Computed values

With HSE06 on r²SCAN geometries, we obtain for an In atom (neighbours O at 2.09, 2.10, 2.12 and 2.40 Å; nearest metal Ga at 3.17 Å; 2.31 Å from the defect) with the most spin in its sphere at an O vacancy (charge +1; the missing O was bonded to 3 In; nearest metals In at 2.2 Å, In at 2.3 Å, In at 3.0 Å, Zn at 3.2 Å and In at 3.7 Å) in low-density a-InGaZnO₄ (ρ = 4.75 g/cm³) (remark: a learned potential made the glass; this form is never the stable one in HSE06) a s contribution to the local spin moment in the PAW sphere of 0.076 electrons, a p contribution to the atom's net spin in its projector augmented-wave (PAW) sphere of 0.031 electrons and a d-orbital spin population in the atom's PAW sphere of 0.008 electrons.